Simulation summary

formula & case & theory & remark & Ir-O bond length in the transition state (breaking bond) [angstrom] & abs(ν_imag) at the TS, rigid slab [cm^-1] & transition-state net Bader charge of the adsorbate [e] & zero-point vibrational energy correction to the forward reaction barrier [eV] \\
\hline
dissociation of Ir(acac)3* into Ir(acac)2* and acac* on Ir(111) with 5.0 preadsorbed O atoms per nm² & 1.61 nm² cell, acac: acetylacetonate & rev-vdW-DF2 & DFT didn't follow the whole path & 2.07 & 58 & 0.08 & -0.02 \\